Computed values

| Crystal | System | Theory | Remark | V(r = 0.9 Å) [eV] | V(r = 1 Å) [eV] | V(r = 1.1 Å) [eV] | V(r = 1.2 Å) [eV] | V(r = 1.3 Å) [eV] | V(r = 1.4 Å) [eV] |
|---|---|---|---|---|---|---|---|---|---|
| neutral Ne atom interacting with a neutral Bi atom in vacuum | lowest electronic state found, relative to the separate atoms | scalar-relativistic CCSD(T) | not checked against measurements; lacks spin-orbit coupling, which matters here | 174.4 | 112.3 | 71.82 | 46.20 | 30.09 | 19.92 |